Simulation summary

Within r2SCAN (on a learned potential's structures, which DFT didn't relax again where its forces were small, with any size correction from that potential's own relaxations), LiOH (space group P4/nmm) (ion: Li, by: vacancy, directions: 3) is found to have a lithium vacancy migration energy for three-dimensional diffusion of 0.48 eV. Within r2SCAN (on a learned potential's structures, which DFT didn't relax again where its forces were small, with any size correction from that potential's own relaxations), α-Li₃N (ion: Li, by: vacancy, directions: 3) is found to have a lithium vacancy migration energy for three-dimensional diffusion of 0.65 eV.